DFT results

Formula	Space group	Case	Theory	Mean initial-state estimate of the Ni 2p3/2 binding energy [eV]	Range of the initial-state estimates of Ni 2p3/2 over the sites [eV]
LaNi2	I4/mmm	element: Ni	r²SCAN, initial state alone	852.32	0.02
TbMgNi4H4	Pmn21	element: Ni	r²SCAN, initial state alone	852.72	0.30